Computed values

DFT (PBEsol) run on B2 AuTi [Pm-3m] finished: magnetic moment = 0.36 μB/atom
hybrid DFT (HSE06) run on β-MnO2, (001)-plane biaxial strain: -1.5%, cell clamped out of plane finished: magnetic moment = 0.00 μB/atom
DFT (PBEsol) run on CaCr2O4 [Fd-3m], spins ferromagnetic finished: magnetic moment = 0.86 μB/atom
revPBE run on Co3Fe3Pt2 [P-4m2], (001) plane strained biaxially by +1% finished: magnetic moment = 1.78 μB/atom
PBE+U run on Cu2VSiO5 [P21] finished: magnetic moment = 0.23 μB/atom
DFT-LDA run on Ni3Y [Pm-3m] finished: magnetic moment = 0.00 μB/atom; vs expt.: Ni3Y (R-3m): saturation moment per atom = 0.03 μB (magnetic measurement)
DFT (r2SCAN) run on Co [Fm-3m], started as fcc finished: magnetic moment = 1.81 μB/atom; vs expt.: saturation moment per atom = 1.7 μB (close-packed cubic)
DFT (r2SCAN) run on TiCo2Al [P4/mmm] finished: magnetic moment = 0.25 μB/atom; vs expt.: TiCo2Al (L2_1, Fm-3m): saturation moment per atom = 0.175 μB